Computed values

crystal; symmetry; system; functional; remark; result; experimental value
Pb₃Be₃S₂Se₄; Cm, monoclinic; -; PET-OMAD-S (machine-learned potential); -; volume 24.2 Å³/atom; -
NaBiHf₂O₆; C2/m, monoclinic; on the lattice of NaBiTi2O6; hybrid DFT (HSE06); -; electron effective mass 1.35 m_e; -
Pb₂ZnO₂Cl₂; C2/m, monoclinic; -; DFT (LDA); -; calculated smallest direct gap 2.491 eV; -
HfNbSiGe; P2₁/m, monoclinic; -; optB88-vdW; -; density of states within about 0.2 eV of the Fermi level 0.451 states/eV per atom; -
Cs₂AgRhCl₆; Fm-3m, cubic; -; HSE06+BSE; -; median energy of the optical transitions 6.214 eV; -
TiPtIn; P-62m; -; AM05; -; "density of states within about 0.2 eV of the Fermi level 0.738 states/eV per atom; largest spin moment on one atom 0.000 μB"; -
Nb₃B₂; P4/mbm, tetragonal; +2% uniaxial strain along [110]; DFT (r2SCAN); -; calculated band gap 0.00 eV; unstrained Nb3B2 (P4/mbm): band gap 0 eV (metallic, no gap)
TaNbCo4; P63mc; spins ferromagnetic; BEEF-vdW; doubtful; formation energy -0.15 eV/atom; -